At the GFN1-xTB (tight binding) level, SiN2 (Pa-3) (+1.5% uniaxial strain along [110]) shows an energy relative to the unstrained structure of 3.329 meV atom⁻¹ and a uniaxial normal stress (compression negative) of 9.147 GPa. At the GGA-PBEsol level, monoclinic LuBiO4 (#13) shows a θ_D^el of 241.7 K. According to SevenNet-0+D3(BJ) (machine-learned potential), BaGa2O4 (P21) has a B_0 of 71 GPa. At the vdW-DF2 level, rhombohedral Sc2CF2 (#166) shows a wavenumber of the lowest-lying optical phonon at the Brillouin zone centre (negative if imaginary) of 155.6 cm⁻¹. According to PET-OMAD-S+D3(BJ) (machine-learned potential), monoclinic Ti2HgCl4 (#12) (at 0.5 GPa) (remark: without LO-TO splitting) has a highest phonon wavenumber at q = 0 (without LO–TO splitting) of 394 cm⁻¹. At the HISS level, RuNiZnGa (F-43m) shows a B_0 of 204 GPa. At the LAK level, trigonal InGeSbTe3 (#156) (remark: doubtful: it relaxed to a cell whose proportions differ from the given one's by over 8%) shows a V/N of 35.5 Å³/atom. At the r2SCAN+D3(BJ) level, Li2RhO2F (P-3m1) shows a V/N of 8.9 Å³/atom. According to PET-OMAD-S (machine-learned potential), rhombohedral CaCdBr2 (#166) has an enthalpy of formation of -1.39 eV atom⁻¹. At the r2SCAN+SOC level, IrPtSn4 (P4/mmm) shows an enthalpy of formation of -0.38 eV atom⁻¹. According to LDA, tetragonal ZrAgGa5 (#123) has a V/N of 17.3 Å³/atom. At the WC level, Sc2ZrIn (Pmm2) shows a theoretical band-gap energy of 0.00 eV.